the study of doping limits (r²SCAN+rVV10, against HSE06's band edges) gives wurtzite-derived Mg2SbN3 [Cmc21, orthorhombic] a VBM-referenced Fermi energy at the hole-doping limit of 0.83 eV, an n-type pinning energy below the CBM of -0.61 eV and a doping limit (lesser of n-type and p-type) of -0.61 eV.
the study of doping limits (r²SCAN+rVV10, against HSE06's band edges) gives chalcopyrite CuAlS2 a VBM-referenced Fermi energy at the hole-doping limit of -0.29 eV and an n-type pinning energy below the CBM of 1.47 eV.
the study of doping limits (r²SCAN+rVV10, against HSE06's band edges) gives K3NaHf2Te6 [C2/m, monoclinic] a VBM-referenced Fermi energy at the hole-doping limit of 0.01 eV and an n-type pinning energy below the CBM of -0.04 eV.
the study of doping limits (r²SCAN+rVV10, against HSE06's band edges) gives K2CaZrTe4 [P2/m] a VBM-referenced Fermi energy at the hole-doping limit of 0.27 eV and an n-type pinning energy below the CBM of -0.27 eV.
the study of doping limits (r²SCAN, against HSE06's band edges) predicts that MgZn3Te4 [I-42m, tetragonal] has a VBM-referenced Fermi energy at the hole-doping limit of -0.27 eV, an n-type pinning energy below the CBM of 0.33 eV and a higher of the two doping limits, each measured into the gap from its band edge of 0.33 eV.
the study of doping limits (r²SCAN, against HSE06's band edges) predicts that Ag2ZnSiO4 [Pc, monoclinic] has a VBM-referenced Fermi energy at the hole-doping limit of 0.76 eV and an n-type pinning energy below the CBM of 0.13 eV.
the study of doping limits (r²SCAN, against HSE06's band edges) gives CuAu2TaS4 [P-42m, tetragonal] a VBM-referenced Fermi energy at the hole-doping limit of -0.68 eV and an n-type pinning energy below the CBM of 1.12 eV.
the study of doping limits (r²SCAN+rVV10, against HSE06's band edges) gives Zn3BeO4 [Pmn21] a VBM-referenced Fermi energy at the hole-doping limit of 0.10 eV and an n-type pinning energy below the CBM of -0.92 eV.
the study of doping limits (r²SCAN+rVV10, against HSE06's band edges) gives Mg6NbSb2N9 [C2/m, monoclinic] a VBM-referenced Fermi energy at the hole-doping limit of 1.04 eV, an n-type pinning energy below the CBM of 1.31 eV and a doping limit (lesser of n-type and p-type) of 1.04 eV.
the study of doping limits (r²SCAN, against HSE06's band edges) gives Na4Bi3TaO12 [R-3, rhombohedral] a VBM-referenced Fermi energy at the hole-doping limit of 1.90 eV and an n-type pinning energy below the CBM of -0.89 eV.
the study of doping limits (r²SCAN+rVV10, against HSE06's band edges) predicts that Ir2Si3Se3 [R-3, rhombohedral] has a VBM-referenced Fermi energy at the hole-doping limit of -0.73 eV, an n-type pinning energy below the CBM of 0.76 eV and a higher of the two doping limits, each measured into the gap from its band edge of 0.76 eV.
the study of doping limits (r²SCAN, against HSE06's band edges) predicts that NdZnPO [P4/nmm] has a VBM-referenced Fermi energy at the hole-doping limit of 0.03 eV and an n-type pinning energy below the CBM of 0.34 eV.